DFT results

Compound; Symmetry; Theory; Calculated lowest direct bandgap [eV]
Ge4S2SeTe; Pm; HSE06@PBE; 1.207